Computed values

Task: estimate the r²SCAN result for CrFeB8 in P2_1/c, no. 14.
Answer: formation energy -0.2 eV per atom

Q: What does r²SCAN give for LaCoC2 in Amm2, no. 38?
A: The formation energy is -0.3 eV per atom.

Task: estimate the r²SCAN result for Na2LiRhH4 in Cmcm.
Answer: formation energy -0.4 eV per atom

Q: What does r²SCAN give for β-oxovanadium(V) phosphate?
A: The formation energy is -2.4 eV per atom.
In the lab, VO(PO4) (phase not stated) shows a formation enthalpy of -1658.5 kJ/mol (298 K).

Task: estimate the r²SCAN result for TiIn2C in P4/nmm.
Answer: formation energy -0.3 eV per atom

Q: What does r²SCAN give for ThMn4C4 in I4/m, no. 87?
A: The formation energy is -0.1 eV per atom.

Q: What does r²SCANh give for FeVO4 (iron(III) vanadate) in Cc, no. 9?
A: The formation energy is -2.2 eV per atom.
In the lab, FeVO4 (P-1) shows a formation enthalpy of -277.72 kcal/mol (298 K).

Task: estimate the r²SCAN+rVV10 result for NaGaSe2 in I4/mcm, no. 140.
Answer: formation energy -1.0 eV per atom

Task: estimate the r²SCAN result for TaW2N5 in Cmcm, no. 63.
Answer: formation energy -0.4 eV per atom

Task: estimate the r²SCAN result for CuZn2O3 in P-4m2, no. 115.
Answer: formation energy -1.3 eV per atom

Task: estimate the r²SCAN result for CaLa3Mg5 in R-3, no. 148.
Answer: formation energy -0.1 eV per atom

Task: estimate the r²SCAN+rVV10 result for Ge3Se4 in C2/m.
Answer: formation energy -0.3 eV per atom

Task: estimate the r²SCAN+rVV10 result for SnW2Se6 in P-1.
Answer: formation energy -0.5 eV per atom

Task: estimate the r²SCAN+rVV10 result for BiMnRhSe4 in Pnma, no. 62.
Answer: formation energy -0.6 eV per atom

Q: What does r²SCAN give for NaBe2Ni7ScAl12O36 in P-6, no. 174?
A: The formation energy is -2.4 eV per atom.

Task: estimate the r²SCAN result for LaGaAl in P-6m2, no. 187.
Answer: formation energy -0.7 eV per atom